* Sc2Mg2Co (I4/mmm, #139): r2SCAN bulk modulus 59 GPa